Computed values

HgAuTe2 in P21/c / r2SCAN+rVV10 / density ρ 9.93 g/cm³ / energy relative to the most stable decomposition products 39 meV per atom / cohesive energy Ec 2.47 eV/atom / density of states at the Fermi level 0.34 per eV per atom
CuCoInO4 in P4122 / r2SCAN+U / density ρ 6.30 g/cm³ / energy relative to the most stable decomposition products 87 meV per atom
Sr2Co2N3 in P-4m2 / DFT (r2SCAN) / density ρ 5.20 g/cm³ / cohesive energy Ec 4.38 eV/atom / density of states at the Fermi level 0.242 per eV per atom
BaTa3Zn5 in P-3m1 / DFT (r2SCAN) / density ρ 8.94 g/cm³ / energy relative to the most stable decomposition products 42 meV per atom / density of states at the Fermi level 0.53 per eV per atom